DFT results

| Compound | Space group | Theory | Formation energy [eV atom⁻¹] | lab value |
|---|---|---|---|---|
| C2FLuNa2O6 | C2/c, No. 15 | r2SCAN | -2.37 | - |
| AsCu8Ge2 | Immm, No. 71 | r2SCAN | 0.07 | - |
| Ag5Au5Pt2 | C2/m, No. 12 | r2SCAN | -0.05 | - |
| Pd2Sc3 | P4/mmm, No. 123 | r2SCAN | -0.71 | - |
| AsLiNiO4 | Imma, No. 74 | r²SCAN+U | -1.70 | - |
| CdPd2Yb2 | P4/mbm, No. 127 | r2SCAN | -0.75 | - |
| AuCu2Rh | P4/mmm, No. 123 | r2SCAN | 0.04 | - |
| Cs3LiNp3S8 | R-3m, No. 166 | r²SCAN+rVV10 | -1.73 | - |
| Co4O12RaSr3 | P1, No. 1 | r²SCAN+U | -1.92 | - |
| Ag3Zn2Ga6 | R-3m | r2SCAN | 0.07 | - |
| Cr3GaSe8Zn2 | R-3m, No. 166 | r2SCAN | -0.81 | - |
| K2Mn3Cl8 | R-3m | r²SCAN+U+rVV10 | -1.82 | - |
| Hf2HgPd3 | P4mm, No. 99 | r2SCAN | -0.69 | - |
| silver(I) fluoride | P21/m, No. 11 | r2SCAN | -1.15 | AgF (NaCl type, Fm-3m): formation enthalpy -48.5 kcal/mol (298 K) |
| Ga2IrRhY | I-4m2, No. 119 | r2SCAN | -0.84 | - |
| Ag6BO8S | I41/amd, No. 141 | r2SCAN | -0.92 | - |
| BiFeLa3 | Amm2, No. 38 | r²SCAN+rVV10 | -0.43 | - |
| Nb3V2W2 | C2/m, No. 12 | r2SCAN | 0.01 | - |
| GeO5SbY | Pbca, No. 61 | r2SCAN | -2.40 | - |
| HfPd4ScSi2 | Amm2, No. 38 | r2SCAN | -0.89 | - |
| Ba2Bi4Mg2Y | C2/m, No. 12 | r²SCAN+rVV10 | -0.93 | - |
| MoNaO6P | P21/c, No. 14 | r2SCAN | -2.29 | - |
| Au4PdSn3Sr2 | P-4m2, No. 115 | r2SCAN | -0.57 | - |
| Ag9ZnIn2 | P4/mmm | r2SCAN | -0.03 | - |
| YZn4 | Cmcm | r2SCAN | -0.36 | - |
| Cl6CrMnNa | P-31c, No. 163 | r²SCAN+U | -1.64 | - |
| AgIrSr4 | C2/c, No. 15 | r2SCAN | -0.20 | - |
| CsCr(PO4)2 | C2/m | r²SCAN+U | -2.24 | - |
| Ag3F7Hg | Cm, No. 8 | r2SCAN | -1.34 | - |
| La2Ni2Y | P4/mbm, No. 127 | r2SCAN | -0.18 | - |
| CdCs4Pb2Zn | C2/m, No. 12 | r2SCAN | -0.26 | - |
| B4La2Ni5 | C2/m, No. 12 | r2SCAN | -0.48 | - |